Simulation summary

With HSE06 on r2SCAN+rVV10 geometries, we obtain for Pca2₁ Hf0.5Zr0.5O2 ((111) film, -2% biaxial strain, one Hf16Zr16O64 SQS, lowest-barrier unconstrained switching path found, 32 f.u.) (remark: not checked against measurements) an energy barrier for polarization reversal of 29.2 meV per formula unit.
With PBEsol, we obtain for Zn/V co-substituted wurtzite AlN with cation-site fractions of 8.33% Zn and 4.17% V (zero pressure, single Al42Zn4V2N48 SQS realization, uniform (no nucleation or domain walls) switching through the layered hexagonal structure) (remark: not checked against measurements) an energy barrier for polarization reversal of 184.0 meV per formula unit, an energy of the switched state referenced to the as-built state, dopants staying on the same sites of 3.7 meV per formula unit and a P_s = ΔP/2 along the c axis of 132.8 μC cm⁻².